Compound	Space group	Case	Theory	Specific surface energy [J/m²]
monoclinic CsLa3SnTe3	P21/m, No. 11	(11-3) surface	r2SCAN meta-GGA	0.39